Computed values

According to DFT-HSE06, the (110) surface of Hf3ZrCo2 in Pmc21 (t_film = 11.4 Å) has a theoretical bandgap energy of 0.00 eV. According to DFT (LDA), MgCd2Ga in Cmcm has a theoretical bandgap energy of 0.00 eV. At the DFT-PBEsol level, SrPd3CuAg in P63/mmc shows a theoretical bandgap energy of 0.00 eV. At the SOGGA11-X level, CsTl2NbSe4 in I-42m shows a theoretical bandgap energy of 4.56 eV. At the DFT-HSE06 level, the (100) surface of Ti2NbCN2 in I4mm (t_film = 6.1 Å) shows a theoretical bandgap energy of 0.00 eV. According to DFT-r2SCAN, the (11-20) surface of Au2AgInSb in P3m1 (t_film = 6.4 Å) has a theoretical bandgap energy of 0.00 eV. At the DFT-HSE06 level, Co2PtPd in P4/mmm shows a theoretical bandgap energy of 0.00 eV. According to DFT (LDA), the (100) surface of AlZrTaO6 in P42nm (t_film = 4.7 Å) has a theoretical bandgap energy of 3.58 eV.